When trigonal Bi4Sb2S3 (space group P-3m1, no. 164) (+2.25% (0001) biaxial strain, out-of-plane dimension fixed) is calculated with HSE06+D3, the mean nearest-neighbour distance is 2.908 Å, the smallest first-neighbour distance of sulfur is 2.762 Å and the first-shell S bond distance (max.) is 3.034 Å.
When chalcopyrite CuInTe2 (shear strain of +3.6% between the [110] and [001] directions) is calculated with r2SCAN, the mean nearest-neighbour distance is 2.637 Å, the smallest first-neighbour distance of indium is 2.814 Å and the first-shell In bond distance (max.) is 2.840 Å.
We ran r2SCAN on cubic Ba2InPO6 (space group Fm-3m, no. 225) (in the unit cell of Ba2InSbO6) and found that its mean nearest-neighbour distance is 2.094 Å and its mean bond length between the P site and its 6 nearest neighbours is 1.818 Å.
We ran r2SCAN on tetragonal ordered Sn0.25Ge0.75 (space group P-4m2, no. 115) (shear strain of +1.12% between the [110] and [001] directions) and found that its mean nearest-neighbour distance is 2.525 Å, its smallest first-neighbour distance of tin is 2.616 Å and its first-shell Sn bond distance (max.) is 2.624 Å.